Crystal & Case & Functional & Shortest bond from adsorbate I to surface Rh [Å] & Longest C-H bond length within the adsorbate [Å] & C-C bond length within the adsorbate [Å] & C-I bond length within the adsorbate [Å] \\
\hline
CH3CH2I adsorbed on the (111) surface of rhodium precovered with 1.3 hfac per nm² & 1.57 nm² cell, hfac: hexafluoroacetylacetonate & rev-vdW-DF2 & 2.65 & 1.11 & 1.50 & 2.26 \\